surface site with coordination number 5 on α-AlF3(01-12), ligand transfer F* + Ga(NMe2)3 → NMe2* + GaF(NMe2)2, which hands NMe2 to a top Al atom (originally bonded to 5 F), 1.92 nm² surface cell / RPBE//r²SCAN+rVV10 (remark: r2SCAN+rVV10 missed its lab check on barriers; a higher saddle may lie on the way; a lower path may exist; the saddle may be that of another motion) / E(TS) − E(adsorbed state) 1.29 eV / saddle-point energy relative to the separated reactants 0.80 eV / reverse activation barrier relative to the adsorbed products -0.07 eV